{"formula": "Mn2Co2NiRhGa2", "sg": "P-4m2, #115", "xc": "r2SCAN", "mean Bader basin volume (Mn) [Å³]": 10.4, "mean Bader basin volume (Co) [Å³]": 12.2, "mean Bader basin volume (Ni) [Å³]": 12.8, "mean Bader basin volume (Rh) [Å³]": 16.6, "mean Bader basin volume (Ga) [Å³]": 11.8}